formula, theory, segregation energy ΔE_seg vs. bulk [eV], change in electron Schottky barrier height [eV]
"As in a void of the film (site 2, with 2 Ti and 6 Si as neighbours) at a contact of amorphous Ti0.50Si0.50 on Si, sample 1", HSE06 + SOC, -0.93, 0.220